Calculated properties

Within HSE06, tetragonal ordered Al2CS0.5Se0.5 (#82) is found to have an enthalpy of formation of -0.61 eV/atom. trigonal Nb2WSi3C6 (#156) (+1% [1-100] uniaxial strain) was studied in PBEsol, where its volume equals 11.9 A^3/atom.